At the transition-state theory on ωB97M-V//r2SCAN+rVV10 level, the reaction N-H* + Ru(tmm)(CO)3 → N-Ru(CO)3(tmm·H)* (Ru(tmm)(CO)3 = tricarbonyl(trimethylenemethane)ruthenium) on a-Si$_3$N$_4$ with 4.3 F/nm² and 4.3 NH/nm² (1.16 nm² slab cell, gas phase at 10 Pa) (remark: r2SCAN+rVV10 missed its lab check on sticking probabilities; its edge-sharing tetrahedra may be unusually reactive; one patch of a glass that a learned potential made; the saddle may be that of another motion; the slab has a lower form) shows an Arrhenius activation energy of the reaction from the adsorbed state at 250 °C of 1.64 eV, a log10 of the surface reaction rate constant relative to the adsorbed state, k in s⁻¹, T = 250 °C of -3.4, a lg(k$_{rev}$/s⁻¹), T = 250 °C of -0.5 and a log10(forward TOF / s⁻¹) at 250 °C, without the back reaction of -10.3.
At the optB88-vdW//rev-vdW-DF2 level, Al(CH3)Br adsorbed on Al/Sc-terminated Al3Sc(111) (remark: the same calculation in rev-vdW-DF2 missed its lab check) shows a ΔE$_{form}$ (ref. Al(s), HBr(g), CH$_4$(g), H$_2$(g)) of -1.94 eV.
According to r2SCAN ΔSCF on r2SCAN+rVV10 geometries, a surface Zn atom (bonded to 3 O and F; 2.6 Å below the surface's top heavy atom; one of 4 alike) of fluorinated wurtzite ZnO(10-10), with 11.9 F per nm² (remark: its lab check passed, but had no case like this; the surface is metastable, as it has a lower form; its calibration, in a metal, may not carry over) has a Zn 2p3/2 binding energy (referenced to the vacuum level, calibrated to one measured line) of 1027.94 eV.
According to r2SCAN with HSE06 band edges + a polaron self-interaction correction, Er on Al's site in α-Al2O3 [R-3c] (in the growth that favours it most, with chemical potentials relative to the elements of -8.33 eV for Er and -6.62 eV for Al) (remark: the guest's 4f shell is frozen; not checked against measurements) has an E$_f$(q = +1, E$_F$ = E$_{VBM}$) of 1.66 eV.
At the TASK on r2SCAN geometries level, β-Ga2O3 (C2/m) with H on 2.78% of the O sites (1.6×10²¹ cm⁻³) (periodic array of neutral dopants, site beside 3 Ga (1 of them tetrahedral), at the undoped r2SCAN lattice, site symmetry m, no spin-orbit coupling) (remark: not checked against measurements; another form is close in energy, and other methods may prefer it) shows a spectral weight retained by the unfolded band at E$_F$ of 70 %, a H-projected weight of the band at E$_F$ of 0.6 % and a band weight on replaced host atom (undoped, at FS) of 1.4 %.
According to r2SCAN-D4/SMD//B3LYP-D4, the reaction of H$_2$O$_2$ with SiH$_2$(OH)(SiH$_2$SiH$_3$) in water to give H$_2$O and SiH$_2$(OH)(OSiH$_2$SiH$_3$) (undissociated solutes at 1 mol L⁻¹ in pure water, no explicit solvent molecules) (remark: checked against only a few measurements) has a reaction free energy at 25 °C of -510.6 kJ mol⁻¹.
At the PW6B95-D3(BJ)//ωB97X-D3(BJ) level, the gas-phase silylation Co(tmeda)Cl2 + Si2H6 → Co(tmeda)(SiH3)Cl + SiH3Cl (tmeda: tetramethylethylenediamine) (remark: not checked against measurements) shows a Δ‡H at 298 K (quartet path, vs. separated reactants) of 108.4 kJ mol⁻¹.
According to r2SCAN+rVV10, the reaction O-SiH2I* + NH2 → O-SiHI* + NH3 (hydrogen abstraction by a radical; following O-H* + SiH2I2 → O-SiH2I* + HI; the grafted Si is bonded to one O of the surface) on hydroxylated α-cristobalite SiO$_2$(101) (single silanols, 4.9 OH/nm²) (A$_{cell}$ = 1.63 nm²) has a highest occupied level of the slab relative to the vacuum level after the reaction and removal of any gaseous product of -5.68 eV, a lowest unoccupied eigenvalue of the final-state slab (E$_{vac}$ = 0, any gas-phase product removed) of -3.44 eV and an outward dipole of the supercell after the reaction and removal of any gaseous by-product, minus that of the pre-reaction surface of -0.04 e Å.
At the PBEsol + Landauer transport level, the superlattice extrinsic stacking fault on (1 1 1) with displacement vector 1/3[-1 -1 2] on each of two planes in L12 Al3Lu (remark: the same calculation in r2SCAN missed its lab check on pure metals' clean boundaries) shows an area-normalized resistance of 0.924 fΩ m², a ⟨R⟩, average electron reflection probability of 34.8 % and a conductance per area from the Landauer formula of 0.3765 ×10¹⁵ S/m².
At the DD-PBE0 level, oxygen interstitial defect in amorphous In-Ga-Zn oxide of metal composition In:Ga:Zn = 1:2:1 (at a site where it rests at charge 0 as a peroxide ion, with O bonded to Zn at 2.04 Å, Zn at 2.04 Å, Zn at 2.05 Å, and O bonded to Ga at 2.01 Å, In at 2.20 Å) (remark: a learned potential made the glass; not checked against measurements, and a related check on crystals missed; a single hole may be bound too weakly; one site in one model; includes a lasting rearrangement of the glass) shows an effective two-electron correlation energy (U_eff) of -0.94 eV.
At the ωB97X-D3(BJ) level, gaseous OiPr⁺ (singlet, rearranged, cation of: isopropoxyl radical) shows an E$_{ZPE}$ of 2.641 eV.
At the optB88-vdW//rev-vdW-DF2 level, Si$_3$H$_8$ adsorbed on the Cp-precovered, Ni/Si-terminated NiSi(111) surface (1.9 Cp/nm²) (slab cell with a surface area of 1.54 nm²) (remark: the same calculation in rev-vdW-DF2 missed its lab check on clean surfaces) shows a ΔE$_{ads}$ (negative for stable adsorption) of -0.79 eV.
At the transition-state theory on PBEsol with r2SCAN+rVV10's prefactor level, a lone Ru adatom on the Pd-alloyed Mo(110) surface, with Pd in 25% of top-layer sites (remark: not checked against measurements; the added element's arrangement is assumed; the prefactor is assumed, and may be tenfold off) shows a site-exchange rate per path with a top-layer atom, 25 °C of 0.0017 s⁻¹, a site-exchange rate per path with a top-layer atom, 100 °C of 1.8 s⁻¹, a site-exchange rate per path with a top-layer atom, 250 °C of 5000 s⁻¹ and a site-exchange rate per path with a top-layer atom, 400 °C of 410000 s⁻¹.
At the optB86b-vdW on r2SCAN geometries level, a Ru substitutional on C (Ru$_{\mathrm{C}}$) in Ti$_2$AlC [P6$_3$/mmc] (remark: not checked against measurements) shows a solution energy of Ru relative to bulk Ru and diamond of 5.64 eV.
At the r2SCAN (VASP) level, Zr on Ga's site at the extrinsic stacking fault on (111) in GaAs [F-43m] (charge +1, relative to its site in the bulk on the polar fault's lower-energy side) (remark: not checked against measurements; uncertain by about 0.005 eV from the potential step across the fault) shows an E$_{site}$ (cubic stacking, 1.2 Å from the fault midplane toward the anion face) of -0.100 eV, an E$_{seg}$ (hexagonal stacking, 2.0 Å from the fault midplane toward the cation face) of -0.088 eV, an E$_{site}$ (hexagonal stacking, 4.5 Å from the fault midplane toward the anion face) of -0.092 eV, a site energy at 5.3 Å from the fault center toward the cation face (cubic stacking) of -0.089 eV and a site energy at 8.6 Å from the fault center toward the cation face (cubic stacking) of -0.002 eV.
According to r2SCAN+rVV10, a 3-atom Mo cluster on bare C54-TiSi2(001) (most stable cluster geometry obtained, surface reaction not included) (remark: this method missed its lab check; rests on an intact structure that is metastable against reacting with the surface; the thin slab distorts; the surface is metastable, as it has a lower form) has an island binding energy per atom with respect to well-separated adatoms (> 0 if bound) of 0.55 eV, a dissociation energy for loss of one atom as an isolated adatom of 0.87 eV, an energy per metal atom referenced to the bulk phase of the metal of 1.57 eV and an average binding energy per atom of the supported cluster, free-atom reference (positive = bound) of 4.42 eV.